ωB97X-D3(BJ) run on gaseous Pt(CO)3(CNMe)⁺, doublet, cation of: tricarbonyl(methyl isocyanide)platinum finished: shortest Pt–C bond length (central atom to ligand) = 2.005 Å, largest Pt–C separation between centre and ligand = 2.043 Å, smallest C–Pt–C bond angle = 92 °, maximum C–Pt–C valence angle = 153 °
ωB97X-D3(BJ) run on gaseous Pt(CO)3(SMe2), name: tricarbonyl(dimethyl sulfide)platinum finished: shortest Pt–C bond length (central atom to ligand) = 1.943 Å, largest Pt–C separation between centre and ligand = 1.955 Å, Pt–S interatomic distance = 2.516 Å, smallest C–Pt–C bond angle = 114 °, maximum C–Pt–C valence angle = 115 °, smallest C–Pt–S valence angle = 103 °